Computed values

β-trisilicon tetranitride, substitutional B impurity at the Si site neighboring a N vacancy defect, on the N site with 3 Si neighbours at a mean 1.73 Å, net spin 1 μB at charge +1 and 0 μB at charge 0 / HSE06 (remark: one charge is never the lowest (negative U); from an extrapolated curve; such barriers missed their lab check, and real ones can be far lower) / ΔE_b for electron capture, q = +1 (classical, from potential energy curves along the configuration coordinate): 2.02 eV / Marcus barrier for electron capture in charge state +1: 1.99 eV / hole capture barrier E_b (classical, CCD, initial charge state q = 0): 0.09 eV / Marcus-theory energy barrier to hole capture, initial charge 0: 0.10 eV
wurtzite GaN (P63mc), interstitial Ta, net spin 0 μB at charge +5 and 1 μB at charge +4 / HSE06 (remark: the same atoms are lower as another defect; an unsure charge correction; from an extrapolated curve; such barriers missed their lab check, and real ones can be far lower) / ΔE_b for electron capture, q = +5 (classical, from potential energy curves along the configuration coordinate): 1.05 eV
diamond-cubic Ge (Fd-3m), C on Ge's site next to C on Ge's site, net spin 0 μB at charge 0 and 1 μB at charge -1 / HISS (remark: a lower electronic state was found; the pair isn't bound at some charges; one vibration describes it poorly; from an extrapolated curve; such barriers missed their lab check, and real ones can be far lower) / ΔE_b for electron capture, q = 0 (classical, from potential energy curves along the configuration coordinate): 0.43 eV
bixbyite diindium trioxide (Ia-3), substitutional C impurity at the O site neighboring the H interstitial, net spin 0 μB at charge +3 and 1 μB at charge +2, in a metastable form at charge +3 / DD-r²SCAN (remark: it has rearranged away from the named sites; one charge is never the lowest (negative U); the host also self-traps holes; such barriers missed their lab check, and real ones can be far lower) / hole capture barrier E_b (classical, CCD, initial charge state q = +2): 0.06 eV / Marcus-theory energy barrier to hole capture, initial charge +2: 0.03 eV
rutile germanium(IV) oxide (P42/mnm), O vacancy defect, net spin 0 μB at charge +2 and 1 μB at charge +1 / r2SCAN (remark: one charge is never the lowest (negative U); from an extrapolated curve; such barriers missed their lab check, and real ones can be far lower) / ΔE_b for electron capture, q = +2 (classical, from potential energy curves along the configuration coordinate): 0.02 eV / Marcus barrier for electron capture in charge state +2: 0.03 eV / Marcus-theory energy barrier to hole capture, initial charge +1: 0.06 eV
InGaZnO4 (P2/m), Zn on Ga's site next to a vacancy of Ga, with its cations ordered, net spin 0 μB at charge -2 and 1 μB at charge -3, in a metastable form at charge -2 / HSE06 (remark: one charge is never the lowest (negative U); may be a broken-symmetry spin state; the pair isn't bound at some charges; the carrier changes its orbital on the way; from an extrapolated curve; such barriers missed their lab check, and real ones can be far lower) / hole capture barrier E_b (classical, CCD, initial charge state q = -3): 0.03 eV
4H-carborundum, substitutional Sc impurity at the Si site neighboring a native C interstitial, on the quasi-cubic site of Si, net spin 1 μB at charge 0 and 0 μB at charge -1, in a metastable form at charge -1 / HISS (remark: from an extrapolated curve; such barriers missed their lab check, and real ones can be far lower) / hole capture barrier E_b (classical, CCD, initial charge state q = -1): 1.42 eV
hexagonal boron nitride, N vacancy defect, net spin 1 μB at charge 0 and 0 μB at charge -1 / HISS (remark: such barriers missed their lab check, and real ones can be far lower) / ΔE_b for electron capture, q = 0 (classical, from potential energy curves along the configuration coordinate): 0.22 eV / Marcus barrier for electron capture in charge state 0: 0.07 eV
baddeleyite (zirconium(IV) oxide), substitutional vanadium impurity at the Zr site, net spin 0 μB at charge +1 and 1 μB at charge 0 / DD-r²SCAN (remark: the host also self-traps holes; such barriers missed their lab check, and real ones can be far lower) / hole capture barrier E_b (classical, CCD, initial charge state q = 0): 0.31 eV / Marcus-theory energy barrier to hole capture, initial charge 0: 0.15 eV
elemental silicon (Si), substitutional Bi neighboring substitutional Pt, net spin 0 μB at charge +1 and 1 μB at charge 0 / r2SCAN (remark: the spin is unsure; the carrier changes its orbital on the way; from an extrapolated curve; such barriers missed their lab check, and real ones can be far lower) / ΔE_b for electron capture, q = +1 (classical, from potential energy curves along the configuration coordinate): 0.31 eV / Marcus barrier for electron capture in charge state +1: 0.15 eV / Marcus-theory energy barrier to hole capture, initial charge 0: 0.05 eV
sapphire (aluminum(III) oxide), substitutional N impurity at the O site neighboring an O vacancy defect, net spin 1 μB at charge 0 and 0 μB at charge -1 / DD-r²SCAN (remark: such barriers missed their lab check, and real ones can be far lower) / ΔE_b for electron capture, q = 0 (classical, from potential energy curves along the configuration coordinate): 1.35 eV / Marcus barrier for electron capture in charge state 0: 0.98 eV
cubic yttrium sesquioxide, substitutional Hf impurity at the Y site, on the Y site with 6 O neighbours at a mean 2.28 Å, net spin 1 μB at charge 0 and 0 μB at charge -1, in a metastable form at charge 0 / HSE06 (remark: a lower electronic state was found; such barriers missed their lab check, and real ones can be far lower) / ΔE_b for electron capture, q = 0 (classical, from potential energy curves along the configuration coordinate): 0.15 eV / Marcus barrier for electron capture in charge state 0: 0.14 eV
gallium monoarsenide (GaAs), Ta interstitial, net spin 2 μB at charge +1 and 1 μB at charge 0 / HISS (remark: such barriers missed their lab check, and real ones can be far lower) / ΔE_b for electron capture, q = +1 (classical, from potential energy curves along the configuration coordinate): 0.00 eV / Marcus barrier for electron capture in charge state +1: 0.00 eV / Marcus-theory energy barrier to hole capture, initial charge 0: 2.06 eV
rutile titanium(IV) oxide (P42/mnm), substitutional Ir impurity at the Ti site, net spin 3 μB at charge +2 and 2 μB at charge +1 / DD-r²SCAN (remark: depends on the cell's size; from an extrapolated curve; such barriers missed their lab check, and real ones can be far lower) / ΔE_b for electron capture, q = +2 (classical, from potential energy curves along the configuration coordinate): 0.71 eV
rhombohedral perovskite lanthanum aluminium oxide, La vacancy defect, net spin 3 μB at charge 0 and 2 μB at charge -1 / HSE06 (remark: the spin is unsure; the carrier changes its orbital on the way; from an extrapolated curve; such barriers missed their lab check, and real ones can be far lower) / hole capture barrier E_b (classical, CCD, initial charge state q = -1): 0.06 eV / Marcus-theory energy barrier to hole capture, initial charge -1: 0.07 eV
gallium monophosphide (GaP), substitutional As impurity at the Ga site, net spin 0 μB at charge +2 and 1 μB at charge +1 / DD-r²SCAN (remark: the same atoms are lower as another defect; from an extrapolated curve; such barriers missed their lab check, and real ones can be far lower) / ΔE_b for electron capture, q = +2 (classical, from potential energy curves along the configuration coordinate): 2.37 eV
ordered Hf0.5Zr0.5O2 (Pc), substitutional Rh impurity at the Hf site, net spin 2 μB at charge +1 and 1 μB at charge 0 / r2SCAN (remark: the host also self-traps holes; such barriers missed their lab check, and real ones can be far lower) / hole capture barrier E_b (classical, CCD, initial charge state q = 0): 0.00 eV / Marcus-theory energy barrier to hole capture, initial charge 0: 0.01 eV
hexagonal lanthanum sesquioxide, substitutional Ti impurity at the La site, net spin 0 μB at charge -1 and 1 μB at charge -2 / r2SCAN (remark: the spin is unsure; a lower electronic state was found; from an extrapolated curve; such barriers missed their lab check, and real ones can be far lower) / ΔE_b for electron capture, q = -1 (classical, from potential energy curves along the configuration coordinate): 0.15 eV / Marcus barrier for electron capture in charge state -1: 0.15 eV
molybdenite (moly disulfide) (P63/mmc), substitutional C impurity at the S site, net spin 0 μB at charge 0 and 1 μB at charge -1 / HSE06 (remark: such barriers missed their lab check, and real ones can be far lower) / ΔE_b for electron capture, q = 0 (classical, from potential energy curves along the configuration coordinate): 0.10 eV / Marcus barrier for electron capture in charge state 0: 0.49 eV / hole capture barrier E_b (classical, CCD, initial charge state q = -1): 1.32 eV / Marcus-theory energy barrier to hole capture, initial charge -1: 0.27 eV
beta-Ga2O3 (C2/m), Hf on Ga's site next to a vacancy of Ga, on the Ga site with 4 O neighbours at a mean 1.84 Å and the Ga site with 4 O neighbours at a mean 1.84 Å, net spin 2 μB at charge 0 and 1 μB at charge -1 / r2SCAN (remark: it has rearranged away from the named sites; one charge is never the lowest (negative U); such barriers missed their lab check, and real ones can be far lower) / ΔE_b for electron capture, q = 0 (classical, from potential energy curves along the configuration coordinate): 0.86 eV
Si2N2O (Cmc21), Cu on Si's site, net spin 1 μB at charge -2 and 0 μB at charge -3 / DD-r²SCAN (remark: such barriers missed their lab check, and real ones can be far lower) / ΔE_b for electron capture, q = -2 (classical, from potential energy curves along the configuration coordinate): 0.07 eV / Marcus barrier for electron capture in charge state -2: 0.04 eV
cubic BAs (F-43m), vanadium (V, which isn't a vacancy) on B's site, net spin 2 μB at charge 0 and 3 μB at charge -1, in a metastable form at charge -1 / r2SCAN (remark: one charge would lose its carrier to a band; such barriers missed their lab check, and real ones can be far lower) / ΔE_b for electron capture, q = 0 (classical, from potential energy curves along the configuration coordinate): 0.10 eV / Marcus barrier for electron capture in charge state 0: 0.09 eV / Marcus-theory energy barrier to hole capture, initial charge -1: 2.07 eV
aluminium nitride (AlN), substitutional Ag impurity at the Al site, net spin 3 μB at charge +1 and 2 μB at charge 0 / HSE06 (remark: such barriers missed their lab check, and real ones can be far lower) / hole capture barrier E_b (classical, CCD, initial charge state q = 0): 0.16 eV / Marcus-theory energy barrier to hole capture, initial charge 0: 0.14 eV
m-hafnium(IV) oxide, Ni interstitial, net spin 1 μB at charge +1 and 0 μB at charge 0 / r2SCAN (remark: a lower electronic state was found; one vibration describes it poorly; such barriers missed their lab check, and real ones can be far lower) / ΔE_b for electron capture, q = +1 (classical, from potential energy curves along the configuration coordinate): 0.19 eV / Marcus barrier for electron capture in charge state +1: 0.03 eV